rutile SnO2 in P4_2/mnm, nitrogen at the oxygen position next to zinc at the tin position (NO–ZnSn), charge 0, spin 1/2, about C1 symmetry, nucleus: Sn with 5 O at 2.03 to 2.08 Å and 1 N at 2.17 Å, 2.17 Å from the atom with the most spin
functional: hybrid DFT (HSE06)
remark: the isotropic part lacks core polarization
tin-119 hyperfine tensor eigenvalue with the smallest absolute value: 250 MHz
intermediate-magnitude principal value of the ¹¹⁹Sn hyperfine tensor: 255 MHz
largest-magnitude principal value of the ¹¹⁹Sn hyperfine tensor: 275 MHz